Calculated properties

transition-state theory on rev-vdW-DF2//r2SCAN+rVV10 (no better than guessing on published processes) gives the initial uptake of methoxo(methyl)bis(methylcyclopentadienyl)hafnium with no inhibitor on Cu(111) (clean) vs. a-Al2O3 (7.2 F per nm²) (precursor pressure at the surface 10 Pa) (remark: this method missed its lab check on sticking probabilities; first steps on ideal surfaces, not a film's selectivity; one patch of a glass that a learned potential made; the limits are for a further step that takes 1 s or no time; the slab has a lower form; this approach missed its lab check on selectivity; uptake on Cu(111) may be too high; uptake on fluorinated Al2O3 is rough) a lower bound on log10[r(Cu(111))/r(fluorinated Al2O3)] at 150 °C of -11.7, a lower bound on log10[r(Cu(111))/r(fluorinated Al2O3)] at 250 °C of -10.9, a lower bound on log10[r(Cu(111))/r(fluorinated Al2O3)] at 350 °C of -7.0, an upper limit of log10 of the uptake rate on Cu(111) over that on fluorinated Al2O3 at 150 °C of -3.4, an upper limit of log10 of the uptake rate on Cu(111) over that on fluorinated Al2O3 at 250 °C of 5.9 and an upper limit of log10 of the uptake rate on Cu(111) over that on fluorinated Al2O3 at 350 °C of 7.1.